Simulation summary

At the r2SCAN+rVV10 with HSE06 band edges level, hydrogen at an interstitial site (H(i)) in Cd2MgSe4Zn in I-4 shows a (+/-) transition level above the valence band of 1.65 eV and a (+/-) transition level below the conduction band of 0.58 eV. At the r2SCAN with HSE06 band edges level, B on Si's site in Mg2Al4Si5O18 in Cccm (site 4a at 0 0 0.25) (remark: further charges may be stable) shows a ZPL energy for electron capture by the 0 charge state of 3.91 eV, a relaxation energy E_rel (electron capture, initial charge 0) of 1.48 eV, an average phonon energy for electron capture in charge state 0 of 92 meV, a lower-bound Huang-Rhys factor for capture of an electron by the defect with charge 0 of 16.1, a classical electron capture barrier ΔEb (initial charge 0) of 0.99 eV and a vertical emission energy for radiative electron capture by the 0 state of 2.43 eV. At the HSE06 level, the disodium hexafluorotitanate (11-20) surface in P321 (outermost layer Na, subsurface Na2F4, from the bulk band edges) shows a VBM depth below vacuum of 9.65 eV. At the r2SCAN level, the NiAs-type vanadium monophosphide (10-11) surface (outermost layer V, subsurface P) shows a vacuum work function of 3.69 eV. According to r2SCAN, the LaO3Pt (100) surface in Pbcm (outermost layer LaO2, subsurface O, from the bulk band edges) has a VBM depth below vacuum of 4.80 eV. According to HSE06, lithium at an interstitial site (Li(i)) in silver sesquioxide in Fdd2 has a (+/0) donor level above the valence band of 1.68 eV and a (+/0) donor level below the conduction band of 0.07 eV. At the r2SCAN with HSE06 band edges level, S vacancy in CuZn2GaS4 in I-42m shows a (2+/0) transition level above the valence band of 0.75 eV, a (2+/0) transition level below the conduction band of 1.88 eV, a (0/-) acceptor level above the valence band of 2.05 eV, a (0/-) acceptor level below the conduction band of 0.58 eV, a (-/2-) double acceptor level above the valence band of 2.48 eV and a (-/2-) double acceptor level below the conduction band of 0.15 eV. At the r2SCAN with HSE06 band edges level, substitutional sulfur on the fluorine site (S(F)) in Ba3F10Hf in Cmcm (8g site at (0.16, 0.6, 0.25), under growth conditions most favorable to the defect) (remark: further charges may be stable) shows an energy of defect formation with the Fermi level at the gap centre of 2.17 eV.